1. pyrophanite (MnTiO3), -1% uniaxial strain along [0001]: rigid-ion Morse (force field) strain energy per atom 0.706 meV atom⁻¹, uniaxial tensile stress (negative in compression) -2.017 GPa